{"formula": "Si₁₁Sn", "sg": "P3m1", "xc": "PET-MAD-S 1.6 (machine-learned potential)", "lowest zone-center optical phonon frequency (negative if imaginary) [1/cm]": 51.10, "direction-averaged lattice contribution to the thermal conductivity at 300 K [W/mK]": 49.53, "κph(300 K) perpendicular to the c axis [W/mK]": 66.38, "lattice thermal conductivity in the c direction at 300 K [W/mK]": 15.85, "average lattice thermal conductivity of the isotopically pure crystal at 300 K [W/mK]": 54.08}